rev-vdW-DF2 gives an ordered monolayer of the thiol C11H25NS (R-SH → RS* + ½ H2, R = 11-aminoundecyl) on (111) face of bare copper (4.55 molecules per square nanometre, with 1 in the computational cell) (remark: not checked against measurements; without the metal adatoms that real thiolates bind) a ΔE$_{rxn}$ per molecule (vs uncoated surface + gas, negative if favourable) of -2.08 eV and an area-normalized reaction energy with respect to the uncoated substrate and the vapor (negative values favorable) of -9.5 eV/nm².

optB88-vdW on rev-vdW-DF2 geometries gives an ordered monolayer of the aminosilane C6H17NSi (O-H* + R-SiMe2(NMe2) → O-SiMe2R* + HNMe2, R = ethyl) on OH-covered (0001) face of α-Al$_{2}$O$_{3}$ bearing 15.3 bridging OH groups per square nanometre (2.04 molecules per square nanometre, with 2 in the computational cell) (remark: not checked against measurements) a ΔE$_{rxn}$ per molecule (vs uncoated surface + gas, negative if favourable) of -0.75 eV.

r2SCAN+rVV10 on rev-vdW-DF2 geometries gives an ordered monolayer of the thiol C12H10S (R-SH → RS* + H*, R = biphenyl-4-yl, H* on a surface anion) on (001) face of bare monoclinic HfO$_{2}$ (2.53 molecules per square nanometre, with 2 in the computational cell) (remark: not checked against measurements; includes a rearrangement of the surface) a ΔE$_{rxn}$ per molecule (vs uncoated surface + gas, negative if favourable) of -2.52 eV.

r2SCAN+rVV10 on rev-vdW-DF2 geometries predicts that an ordered monolayer of the amine C12H27N (R-NH2 → RNH2*, R = dodecyl) on (110) face of bare molybdenum (4.09 molecules per square nanometre, with 2 in the computational cell) (remark: not checked against measurements) has a ΔE$_{rxn}$ per molecule (vs uncoated surface + gas, negative if favourable) of -2.08 eV and a work function of the bare surface of 4.77 eV.

optB88-vdW on rev-vdW-DF2 geometries gives an ordered monolayer of the amine C18H39N (R-NH2 → RNH2*, R = octadecyl) on pristine (101) face of TiO$_{2}$ in the anatase structure (2.58 molecules per square nanometre, with 1 in the computational cell) (remark: not checked against measurements) a ΔE$_{rxn}$ per molecule (vs uncoated surface + gas, negative if favourable) of -3.37 eV.

optB88-vdW on rev-vdW-DF2 geometries gives an ordered monolayer of the alkyne C14H26 (R-C≡CH → RCC* + ½ H2, R = dodecyl) on (0001) face of bare ruthenium (5.29 molecules per square nanometre, with 1 in the computational cell) (remark: not checked against measurements) a ΔE$_{rxn}$ per molecule (vs uncoated surface + gas, negative if favourable) of -3.54 eV.

rev-vdW-DF2 gives an ordered monolayer of the alkyne C14H26 (R-C≡CH → RCC* + ½ H2, R = dodecyl) on (110) face of bare tungsten (4.04 molecules per square nanometre, with 2 in the computational cell) (remark: not checked against measurements) a ΔE$_{rxn}$ per molecule (vs uncoated surface + gas, negative if favourable) of -4.67 eV, an area-normalized reaction energy with respect to the uncoated substrate and the vapor (negative values favorable) of -18.9 eV/nm² and a work function of the bare surface of 5.07 eV.